Relaxed structures from a DFT study of one Sc atom on free-standing monolayer 1H-TaS2 with O in place of one S of the upper face

They can include metastable forms and reference structures, such as a clean host or a free molecule. Learned potentials proposed many of the starting structures, and made any amorphous part.

A slab (OS31ScTa16), relaxed in rev-vdW-DF2:
49
Lattice="13.3021 0 0 -6.6511 11.52 0 0 0 17" pbc="T T F"
S -6.635 11.51 6.34
S 3.345 0.019 6.54
S -1.683 2.939 6.508
S 1.696 2.882 6.533
S 5.005 8.611 6.533
S 8.306 8.615 6.538
S 3.265 11.508 6.509
S 6.646 0.014 6.57
S 4.981 2.898 6.617
S 8.29 2.897 6.582
S 3.353 5.744 6.59
S 0.011 5.775 6.561
S 6.633 5.758 6.623
S 9.961 5.754 6.574
S -1.655 8.636 6.556
S 1.654 8.623 6.556
Ta 11.673 0.943 7.895
Ta 1.607 0.935 8.013
Ta 6.648 9.661 8.014
Ta 4.994 0.961 8.148
Ta 8.312 0.989 8.123
Ta 0.043 3.823 8.077
Ta 9.956 3.824 8.128
Ta -1.669 6.704 8.122
Ta 1.7 6.703 8.135
Ta -3.334 9.601 8.091
Ta 0.014 9.612 8.12
Ta 3.358 9.565 8.075
Ta 3.298 3.843 8.172
Ta 6.651 3.837 8.189
Ta 4.969 6.747 8.173
Ta 8.319 6.722 8.151
O 13.26 0.026 9.118
S 3.242 0.006 9.646
S 6.662 0 9.701
S 10.072 0.004 9.651
S 1.608 2.791 9.687
S 11.687 2.787 9.658
S 4.964 2.876 9.729
S 8.334 2.868 9.722
S 0.001 5.736 9.671
S 9.982 5.748 9.703
S 3.326 5.759 9.74
S 6.644 5.783 9.727
S -1.674 8.648 9.672
S 1.683 8.652 9.674
S 5.038 8.738 9.69
S 8.267 8.713 9.651
Sc 12.236 0.598 10.66

A slab (OS31ScTa16), relaxed in rev-vdW-DF2:
49
Lattice="13.3021 0 0 -6.6511 11.52 0 0 0 17" pbc="T T F"
S -6.636 11.51 6.442
S 3.345 0.002 6.63
S 6.653 0.003 6.613
S 9.974 0.012 6.619
S 1.695 2.888 6.579
S 4.989 2.891 6.637
S 8.318 2.878 6.624
S 11.627 2.876 6.617
S 3.353 5.743 6.631
S -0.003 5.769 6.637
S 6.642 5.754 6.641
S 9.974 5.756 6.614
S -1.667 8.643 6.629
S 1.653 8.638 6.634
S 4.997 8.609 6.58
S 8.321 8.622 6.627
Ta 11.744 0.901 8.117
Ta 1.612 0.954 8.07
Ta 6.632 9.646 8.07
Ta 5.025 0.979 8.179
Ta 8.304 0.97 8.187
Ta 0.035 3.794 8.155
Ta 3.311 3.829 8.205
Ta 6.671 3.824 8.206
Ta 9.965 3.841 8.187
Ta -1.686 6.724 8.186
Ta 1.708 6.697 8.19
Ta 4.988 6.739 8.206
Ta 8.318 6.684 8.179
Ta -3.329 9.598 8.184
Ta -0.013 9.616 8.186
Ta 3.38 9.589 8.156
O 13.279 0.013 9.254
S 10.035 0.013 9.7
S 1.625 2.797 9.745
S 11.657 2.823 9.702
S -0.006 5.743 9.722
S 1.674 8.653 9.725
S 5.04 8.715 9.745
S 6.664 0.003 9.762
S 3.338 0.057 9.762
S 4.991 2.885 9.761
S 8.335 2.868 9.766
S 9.98 5.746 9.761
S 3.339 5.751 9.778
S 6.649 5.754 9.758
S -1.67 8.644 9.756
S 8.27 8.6 9.766
Sc -5.421 10.811 10.558

A slab (OS31ScTa16), relaxed in rev-vdW-DF2:
49
Lattice="13.3021 0 0 -6.6511 11.52 0 0 0 17" pbc="T T F"
Sc 4.906 10.516 6.31
S 0.154 0.09 7.136
S 9.836 0.098 7.432
S 11.611 2.898 7.426
S 5.004 8.471 7.427
S 1.633 8.623 7.43
S 8.315 8.61 7.423
S 3.36 0.041 7.485
S 6.611 0.029 7.488
S 1.712 2.894 7.485
S 4.979 2.881 7.533
S 3.333 5.719 7.484
S 9.954 5.749 7.475
S 0.007 5.769 7.475
S -1.657 8.643 7.474
S 8.278 2.902 7.551
S 6.649 5.726 7.551
Ta 11.743 0.936 8.917
Ta 6.682 9.699 8.912
Ta 1.594 0.921 8.992
Ta -0.003 3.806 9.005
Ta -1.684 6.704 9.027
Ta 1.71 6.715 9.028
Ta -3.354 9.611 9.004
Ta 0.026 9.636 9.026
Ta 3.316 9.591 8.968
Ta 4.999 0.98 9.097
Ta 8.238 0.961 9.103
Ta 6.615 3.818 9.136
Ta 9.994 3.846 9.062
Ta 3.341 3.852 9.097
Ta 4.954 6.662 9.1
Ta 8.331 6.729 9.062
O 6.627 11.509 9.9
S 10.067 0.007 10.494
S 5.038 8.722 10.499
S 8.243 8.712 10.55
S 3.247 0.002 10.586
S 1.623 2.819 10.588
S 11.664 2.788 10.553
S -3.324 5.763 10.628
S 0.003 5.751 10.567
S 6.662 5.792 10.65
S -1.675 8.651 10.566
S 1.68 8.652 10.565
S 4.948 2.865 10.69
S 8.342 2.882 10.65
S 3.294 5.769 10.666
S -0.018 11.491 10.662

A slab (OS31ScTa16), relaxed in rev-vdW-DF2:
49
Lattice="13.3021 0 0 -6.6511 11.52 0 0 0 17" pbc="T T F"
Sc 6.646 9.474 6.181
S 0 0.038 7.351
S 3.34 0.027 7.625
S 6.643 0.012 7.642
S 9.957 0.03 7.635
S -4.955 8.609 7.622
S 4.952 8.607 7.628
S 1.679 2.871 7.664
S 4.988 2.874 7.678
S 8.306 2.875 7.686
S 11.617 2.87 7.666
S 6.649 5.75 7.669
S 0 5.767 7.669
S 3.326 5.751 7.664
S 9.97 5.753 7.666
S -1.654 8.64 7.666
S 1.647 8.636 7.664
Ta 1.629 0.891 9.171
Ta 4.997 0.944 9.229
Ta 8.286 0.936 9.232
Ta 11.678 0.891 9.178
Ta 0.001 3.821 9.215
Ta 3.341 3.85 9.243
Ta 9.969 3.853 9.244
Ta -1.675 6.716 9.235
Ta 1.685 6.716 9.235
Ta -3.314 9.648 9.205
Ta 0.006 9.641 9.227
Ta 3.304 9.647 9.208
Ta 6.654 9.707 9.165
Ta 6.645 3.844 9.25
Ta 4.991 6.669 9.251
Ta 8.309 6.673 9.251
O -0.005 0.036 10.108
S 5.019 8.692 10.713
S 8.273 8.693 10.716
S 3.266 0.024 10.772
S 6.639 0.001 10.815
S 10.023 0.029 10.769
S 1.639 2.812 10.76
S 11.654 2.814 10.763
S 4.975 2.861 10.801
S 8.316 2.864 10.795
S -3.326 5.762 10.816
S -0.001 5.75 10.784
S 3.317 5.758 10.819
S 6.648 5.766 10.817
S 1.667 8.648 10.782
S -1.68 8.652 10.777

A slab (OS31ScTa16), relaxed in rev-vdW-DF2:
49
Lattice="13.3021 0 0 -6.6511 11.52 0 0 0 17" pbc="T T F"
Sc -4.91 10.517 6.311
S 13.145 0.092 7.142
S 3.466 0.098 7.428
S 1.687 2.898 7.425
S 8.298 8.469 7.422
S -1.637 8.626 7.438
S 4.985 8.612 7.425
S 6.679 0.03 7.487
S 9.938 0.042 7.5
S 5.017 2.902 7.541
S 8.316 2.88 7.541
S 11.583 2.893 7.496
S 3.344 5.748 7.472
S 6.646 5.724 7.547
S 9.963 5.719 7.488
S -0.008 5.769 7.481
S 1.65 8.645 7.476
Ta 1.565 0.935 8.915
Ta 6.626 9.695 8.913
Ta 11.717 0.917 9.005
Ta 0.009 3.803 9.008
Ta -1.704 6.714 9.031
Ta 1.699 6.707 9.03
Ta -3.322 9.593 8.969
Ta -0.012 9.637 9.032
Ta 3.358 9.605 9.01
Ta 5.061 0.972 9.098
Ta 8.287 0.97 9.104
Ta 3.312 3.846 9.059
Ta 6.678 3.818 9.133
Ta 9.959 3.854 9.103
Ta 4.972 6.733 9.06
Ta 8.342 6.662 9.098
O -6.63 11.507 9.904
S 3.232 0.006 10.497
S 8.26 8.721 10.502
S 10.044 0.004 10.589
S 1.635 2.79 10.554
S 11.67 2.82 10.592
S -0.006 5.752 10.567
S 3.32 5.761 10.631
S 6.632 5.791 10.65
S -1.689 8.656 10.562
S 1.665 8.651 10.573
S 5.055 8.712 10.555
S 4.95 2.882 10.655
S 8.34 2.867 10.689
S -3.307 5.774 10.667
S -0.004 11.494 10.669

A slab (OS31ScTa16), relaxed in rev-vdW-DF2:
49
Lattice="13.3021 0 0 -6.6511 11.52 0 0 0 17" pbc="T T F"
S 11.198 3.192 5.988
S -0.053 6.242 6.412
S 2.825 11.348 6.396
S 8.033 3.003 6.8
S 9.743 5.983 6.805
S 1.614 8.66 6.832
S 6.395 11.462 6.884
S 5.022 8.618 7.003
S -1.782 8.844 7.006
S 6.368 0.064 7.054
S 1.67 3.13 7.091
S 3.394 5.684 7.084
S 6.609 5.836 7.07
S -4.933 8.842 7.185
Ta 11.094 1.181 7.313
S 4.861 2.787 7.254
Ta -0.399 4.189 7.393
Ta 9.905 3.915 8.146
S 2.904 0.239 8.191
Ta 8.254 1.054 8.3
Ta -1.74 6.725 8.282
Ta 1.649 6.766 8.37
Ta 3.255 9.612 8.355
Ta 0.035 9.605 8.517
Sc 0.626 1.499 8.594
Ta 6.615 3.885 8.615
Ta 8.296 6.839 8.61
Ta 6.633 9.6 8.645
Ta 5.015 6.736 8.662
Ta 3.396 3.821 8.841
Ta -3.132 9.458 8.92
Ta 5.145 0.914 8.98
S -1.465 2.755 9.157
S 10.276 0.185 9.477
S 0.009 5.434 9.529
O -6.388 11.249 9.833
S 8.477 2.907 9.907
S -3.252 5.656 9.905
S 1.733 8.61 9.993
S -1.42 8.319 10.135
S 4.887 8.77 10.105
S 0.388 11.494 10.145
S 3.205 5.827 10.164
S 6.693 5.81 10.193
Ta 2.081 0.05 10.439
S 5.129 2.929 10.381
S -5.003 8.742 10.396
S 1.953 2.415 10.565
S -2.411 11.014 11.012

A slab (OS31ScTa16), relaxed in rev-vdW-DF2:
49
Lattice="13.3021 0 0 -6.6511 11.52 0 0 0 17" pbc="T T F"
S 6.192 11.256 6.224
S 1.726 3.438 6.452
S -1.66 2.881 6.701
S 9.749 0.005 6.758
S -0.051 5.899 6.814
S 4.897 8.538 6.769
S 8.28 2.951 6.937
S 3.385 5.843 6.889
S 9.915 5.807 6.94
S -4.936 8.67 6.895
S -1.658 8.681 6.945
S 1.577 8.662 6.857
S 6.513 0.039 7.034
S 4.983 2.835 7.048
S 6.681 5.786 7.015
Sc 1.119 1.277 7.162
S 3.221 0.046 7.565
Ta 11.515 0.89 8.15
Ta 6.524 9.645 8.158
Ta -0.058 3.951 8.259
Ta 3.282 9.593 8.344
Ta 3.306 3.942 8.4
Ta 10.021 3.862 8.447
Ta 1.663 6.768 8.424
Ta 8.269 1.006 8.468
Ta -1.676 6.694 8.472
Ta 4.997 6.78 8.502
Ta -0.007 9.597 8.528
Ta 6.682 3.839 8.586
Ta 8.352 6.848 8.555
Ta -3.23 9.399 8.648
Ta 5.114 1.036 8.826
O -0.019 0.098 8.975
S 1.623 2.496 9.501
Ta -4.775 11.499 9.651
S -1.555 2.743 9.821
S 10.054 0.018 9.891
S 5.013 8.803 9.91
S 0.042 5.684 9.97
S 3.307 5.767 10.017
S 1.722 8.644 10.011
S 8.399 2.911 10.061
S -3.317 5.743 10.055
S 6.666 5.849 10.086
S -5.195 9.009 10.128
S 4.92 3.023 10.168
S -1.57 8.524 10.154
S 0.18 11.478 10.168
S -2.776 11.397 10.776

A slab (OS31ScTa16), relaxed in rev-vdW-DF2:
49
Lattice="13.3021 0 0 -6.6511 11.52 0 0 0 17" pbc="T T F"
S 0.007 -0.001 6.443
S 3.35 0.012 6.589
S 6.666 0.005 6.64
S -1.653 2.886 6.58
S 1.694 2.872 6.613
S 5.009 2.869 6.623
S 0.039 5.759 6.614
S 3.343 5.75 6.619
S 6.684 5.751 6.631
S -4.962 8.602 6.581
S 1.698 8.626 6.624
S 4.996 8.616 6.641
S 3.34 11.513 6.607
S 8.333 2.886 6.672
S -3.321 5.751 6.661
S -1.633 8.632 6.651
Ta 1.625 0.902 8.104
Ta 11.701 0.953 8.068
Ta 6.706 9.645 8.056
Ta 8.361 0.934 8.191
Ta 4.988 0.964 8.19
Ta 0.011 3.824 8.164
Ta 3.362 3.835 8.19
Ta 6.63 3.842 8.21
Ta 10.055 3.805 8.216
Ta -1.611 6.671 8.197
Ta 1.698 6.721 8.194
Ta 5.012 6.658 8.181
Ta 8.316 6.731 8.208
Ta -3.34 9.622 8.151
Ta 0.081 9.599 8.194
Ta 3.339 9.614 8.19
O 0.044 0.016 9.226
S 3.284 0.007 9.721
S 6.652 0.005 9.749
S -1.577 2.789 9.75
S 1.665 2.813 9.705
S 8.329 2.882 9.744
S 5.061 8.603 9.749
S -5.012 8.716 9.732
S -1.661 8.651 9.715
S 10.004 0.052 9.793
S 4.99 2.858 9.773
S 0.042 5.733 9.76
S 3.342 5.741 9.765
S -3.316 5.761 9.762
S 6.675 5.754 9.775
S 1.704 8.631 9.776
Sc 5.478 10.805 10.557
